* Al3AsGaP3 [R3m, rhombohedral]: r2SCAN meta-GGA lattice constant a 3.905 Å, unit-cell parameter c 38.26 Å, crystallographic density Dx 3.141 g cm⁻³, mean nearest-neighbour distance 2.377 Å